Simulation summary

ωB97M-V/SMD//B3LYP-D4 predicts that the INT3 species formed when aqueous HF₂⁻ cleaves the Zr-O bond of the ZrO₂ cluster model Zr(OH)₃-OZr(OH)₃ (2 further explicit waters, etchant at 1 mol/L, a path on which the metal first binds the new group; at this point: with the bond whole and a new group other than water on the metal) has a Zr-O WBO (bond to leaving group) of 0.41, a charge of the central Zr in Knizia's intrinsic atomic orbital scheme of 1.77 e and an intrinsic atomic orbital (IAO) charge of the departing oxygen of -0.84 e.